{"formula": "SiHCl3 on an amorphous SiO2 film surface with [OH] = 4.1 nm⁻²", "case": "coverage 0.69 × 10¹⁴ cm⁻², molecular state", "xc": "HSE06-D3//r2SCAN+rVV10", "remark": "the same calculation in r2SCAN+rVV10 missed its lab check; one small patch, and a learned potential made the glass; the surface is metastable, as it has a lower form", "adsorption energy (negative if bound) [eV]": -0.78}
{"formula": "PH3 adsorbed on the bare (110) facet of W", "case": "coverage 0.88 × 10¹⁴ cm⁻², molecular state", "xc": "r2SCAN+rVV10", "remark": "this method missed its lab check; at best metastable, as a reacted form is lower in r2SCAN+rVV10", "adsorption energy (negative if bound) [eV]": -1.57}
{"formula": "aniline adsorbed on Si0.5Ge0.5(100), with OH on each dimer's Si and H on its Ge, on alternate sides of the row", "case": "coverage 0.82 × 10¹⁴ cm⁻², molecular state", "xc": "HSE06-D3//r2SCAN+rVV10", "remark": "not checked against measurements; one random arrangement of the alloy", "adsorption energy (negative if bound) [eV]": -0.82}
{"formula": "atomic F adsorbed on bare monoclinic HfO2(-111)", "case": "coverage 0.76 per nm²", "xc": "HSE06-D3//r2SCAN+rVV10", "remark": "not checked against measurements", "adsorption energy (negative if bound) [eV]": -2.85, "adsorption energy (against half a free F2 molecule) [eV]": -2.08}
{"formula": "adsorbed BH2F on Mo(110)", "xc": "RPBE//rev-vdW-DF2", "remark": "the same calculation in rev-vdW-DF2 missed its lab check", "adsorption energy (negative if bound) [eV]": -1.48, "formation energy (against BH3(g), HF(g) and H2(g)) [eV]": -2.79}
{"formula": "AlF adsorbed on Al/Rh-terminated RhAl(110)", "xc": "r2SCAN+rVV10//rev-vdW-DF2", "remark": "the same calculation in rev-vdW-DF2 missed its lab check", "adsorption energy (negative if bound) [eV]": -3.43, "formation energy (against Al(s), HF(g) and H2(g)) [eV]": -2.97}
{"formula": "Ru(EtCp)2 adsorbed on β-Si3N4(0001) with 6.0 F and 6.0 NH per nm²", "case": "coverage 0.67 per nm², intact", "xc": "rev-vdW-DF2//r2SCAN+rVV10", "remark": "not checked against measurements", "adsorption energy (negative if bound) [eV]": -0.62}
{"formula": "SiMe3(NHSiMe3) adsorbed on bare AlN(10-10)", "case": "coverage 0.59 × 10¹⁴ cm⁻², molecular state", "xc": "r2SCAN+rVV10", "remark": "not checked against measurements; at best metastable, as a reacted form is lower in r2SCAN+rVV10", "adsorption energy (negative if bound) [eV]": -2.17}
{"formula": "N2O adsorbed on Si(111), with one CH3 on each top Si atom", "case": "coverage 0.87 per nm², intact", "xc": "rev-vdW-DF2//r2SCAN+rVV10", "remark": "not checked against measurements; at best metastable, as a reacted form is lower in r2SCAN+rVV10", "adsorption energy (negative if bound) [eV]": -0.13}
{"formula": "cod adsorbed on Al-terminated θ-CuAl2(001)", "case": "cod: 1,5-cyclooctadiene", "xc": "RPBE//rev-vdW-DF2", "remark": "the same calculation in rev-vdW-DF2 missed its lab check", "adsorption energy (negative if bound) [eV]": -0.29, "formation energy (against CH4(g) and H2(g)) [eV]": 9.01}
{"formula": "Pt(MeCp)Me3 adsorbed on Ge(100)-(2×1), with one H on each dimer atom", "case": "coverage 0.78 per nm², intact", "xc": "r2SCAN+rVV10", "remark": "not checked against measurements", "adsorption energy (negative if bound) [eV]": -0.54}
{"formula": "SiMe4 adsorbed on fluorinated β-Ga2O3(010), with 2.9 terminal F and 8.7 bridging F per nm²", "case": "coverage 0.73 per nm², intact", "xc": "ωB97M-V//r2SCAN+rVV10", "remark": "not checked against measurements; the surface is metastable, as it has a lower form; a bond of the surface opens", "adsorption energy (negative if bound) [eV]": -0.71}